First-principles data

compound; symmetry; functional; remark; energy of mixing from In2Ga2P3As and In2Al2P3As in the Cmm2 structure [meV/atom]
GaAlIn2P3As; Cm; optB88-vdW; doubtful: it includes the strain energy of another functional's geometry; 1.047